Calculated properties

DFT (LDA) run on rhombohedral bismuth (space group #166), (0001) surface, 15.3 Å film finished: average nearest-neighbour interatomic distance = 3.052 angstrom, slab thickness between the outermost nuclei = 13.21 angstrom, smallest interatomic separation = 3.051 angstrom
DFT-r2SCAN run on WZrSi2 (space group Pmc21), (010) surface, 10.0 Å film finished: average nearest-neighbour interatomic distance = 2.486 angstrom, slab thickness between the outermost nuclei = 8.974 angstrom, smallest interatomic separation = 2.345 angstrom
DFT-PBEsol run on Ga₁₃C₂ (space group #166), (0001) surface, 11.9 Å film finished: average nearest-neighbour interatomic distance = 2.162 angstrom, slab thickness between the outermost nuclei = 10.54 angstrom, smallest interatomic separation = 1.929 angstrom
DFT-PBE run on CoCu (space group C2/m), (100) surface, 12.3 Å film finished: average nearest-neighbour interatomic distance = 2.451 angstrom, slab thickness between the outermost nuclei = 10.50 angstrom, smallest interatomic separation = 2.381 angstrom
r2SCAN+D3(BJ) run on Au2SO4 (space group Fddd), sheet, 4 layers finished: average nearest-neighbour interatomic distance = 1.651 angstrom, z_max − z_min of the atomic positions = 13.83 angstrom, average interlayer spacing = 4.016 angstrom
DFT-PBE run on VAg₃ (space group #221), (111) surface, 9.5 Å film finished: average nearest-neighbour interatomic distance = 2.859 angstrom, slab thickness between the outermost nuclei = 7.175 angstrom, smallest interatomic separation = 2.849 angstrom
DFT-PBEsol run on MnFe, (101) slab, about 8 Å thick ({111} on the underlying cubic axes), with Pt for the outermost Mn (remark: doubtful: the cells may be in different spin or electronic states, so their differences needn't come from the stated change) finished: average nearest-neighbour interatomic distance = 2.385 angstrom, z_max − z_min of the atomic positions = 6.449 angstrom, nearest-neighbor distance between a substituted site and the rest of the film = 2.441 angstrom
rev-vdW-DF2 run on GeSb₂Se₂Te₂ (space group #160), 2D form, 2 layers finished: average nearest-neighbour interatomic distance = 2.872 angstrom, z_max − z_min of the atomic positions = 24.17 angstrom, average interlayer spacing = 13.45 angstrom
DFT-PBE run on tetragonal diiron arsenide, (100) surface, 3.7 Å film finished: average nearest-neighbour interatomic distance = 2.405 angstrom, slab thickness between the outermost nuclei = 2.733 angstrom, smallest interatomic separation = 2.350 angstrom
DFT-PBE run on Hf₄N₃ (space group #160), (11-20) surface, 6.4 Å film finished: average nearest-neighbour interatomic distance = 2.118 angstrom, slab thickness between the outermost nuclei = 4.827 angstrom, smallest interatomic separation = 2.032 angstrom
DFT-PBE run on tantalum pentoxide (space group #59), (010) surface, 6.6 Å film finished: average nearest-neighbour interatomic distance = 1.937 angstrom, slab thickness between the outermost nuclei = 4.569 angstrom, smallest interatomic separation = 1.891 angstrom
DFT-PBE run on MoPt2-type VPt₂ (space group #71), (010) surface, 5.7 Å film finished: average nearest-neighbour interatomic distance = 2.667 angstrom, slab thickness between the outermost nuclei = 3.777 angstrom, smallest interatomic separation = 2.612 angstrom